DFT results

InGa5NP4As (R3, rhombohedral) by DFT (PBEsol) -> bulk modulus B0 87 GPa